We ran r²SCAN+rVV10 on orthorhombic In$_4$GeS$_3$ (Pmmn, #59) and found that its computed energy gap is 0.00 eV.
We ran GW (G₀W₀@r²SCAN) on orthorhombic GaNb$_3$O$_9$ (Pmc2$_1$, #26) and found that its computed energy gap is 4.26 eV.
When orthorhombic (NH$_4$)$_2$FeF$_5$·H$_2$O (Pbcn, #60) is calculated with HSE06, the computed energy gap is 5.14 eV.
We ran HSE06 on monoclinic Hf$_2$ON$_2$ (P2$_1$/m, #11) and found that its computed energy gap is 2.28 eV.
When Hg2RhF8 (P-1) is calculated with HSE06, the computed energy gap is 2.32 eV.
We ran r²SCAN on Nb$_2$CSb MAX phase and found that its computed energy gap is 0.00 eV.
When monoclinic TlSrMnBr$_5$ (C2/c, #15) is calculated with HSE06, the computed energy gap is 4.94 eV.
When monoclinic Sr$_2$LaSe$_3$ (C2/m, #12) is calculated with HSE06, the computed energy gap is 0.00 eV.
When orthorhombic Y$_4$Co (Fdd2, #43) is calculated with r²SCAN, the computed energy gap is 0.00 eV.
We ran HSE06 on K2Ni2TeO6 (C2/m) and found that its computed energy gap is 4.19 eV.
When BaCaCuF6 (Imma) is calculated with HSE06, the computed energy gap is 4.74 eV.
When monoclinic Rb$_3$CuHg$_2$F$_9$ (C2/m, #12) is calculated with r²SCAN+U, the computed energy gap is 1.72 eV.
We ran HSE06 on rhombohedral Pd$_2$Si (R$\bar{3}$m, #166) and found that its computed energy gap is 0.00 eV. In experiments on Pd2Si (P-62m), the band gap is 0 eV (a metal, no gap).
We ran HSE06 on orthorhombic Sr$_2$SnS$_5$ (P2$_1$2$_1$2, #18) and found that its computed energy gap is 2.27 eV. Experimentally, Sr2SnS5 (monoclinic) has a band gap of 2.38 eV.
When triclinic Na$_3$CaB$_5$O$_{10}$ (P$\bar{1}$, #2) is calculated with HSE06, the computed energy gap is 6.24 eV.
We ran HSE06 on triclinic K$_6$Be$_8$O$_{11}$ (P$\bar{1}$, #2) and found that its computed energy gap is 5.21 eV.
When tetragonal Tl$_3$FeCl$_5$ (I422, #97) is calculated with HSE06, the computed energy gap is 3.36 eV.
We ran HSE06 on monoclinic KTcBrCl$_6$ (C2, #5) and found that its computed energy gap is 2.89 eV.
When orthorhombic Fr$_2$RbMnO$_4$ (Imm2, #44) is calculated with HSE06, the computed energy gap is 3.43 eV.
When tetragonal Ba$_5$PbI$_4$ (I4/m, #87) is calculated with HSE06, the computed energy gap is 0.00 eV.
We ran r²SCAN on cubic Cu$_6$GaO$_8$Br (Fm$\bar{3}$m, #225) and found that its computed energy gap is 0.10 eV.
We ran HSE06 on SnP2O6 (P21/c) and found that its computed energy gap is 5.54 eV.
We ran HSE06 on triclinic AuSb$_2$F$_{12}$ (P$\bar{1}$, #2) and found that its computed energy gap is 3.22 eV.
We ran r²SCAN+rVV10 on triclinic NiIn$_2$Se$_4$ (P1, #1) and found that its computed energy gap is 0.47 eV.
When TlMoHBr6 (C2) is calculated with r²SCAN+U+rVV10, the computed energy gap is 0.61 eV.
When rhombohedral BaCdBe$_2$Cl$_8$ (R$\bar{3}$, #148) is calculated with HSE06, the computed energy gap is 5.62 eV.
We ran HSE06 on monoclinic Cu$_2$RhBr$_6$ (C2/m, #12) and found that its computed energy gap is 0.00 eV.
When orthorhombic La$_3$TeO$_7$ (Cmcm, #63) is calculated with HSE06, the computed energy gap is 0.00 eV.
We ran HSE06 on rhombohedral CoMnTe$_6$ (R$\bar{3}$, #148) and found that its computed energy gap is 0.00 eV.
When MgP2O6 (C2/c) is calculated with GW (G₀W₀@r²SCAN), the computed energy gap is 9.67 eV.
We ran HSE06 on β-YbBO$_3$ and found that its computed energy gap is 4.53 eV.
We ran HSE06 on orthorhombic CoRuIr (Imm2, #44) and found that its computed energy gap is 0.00 eV.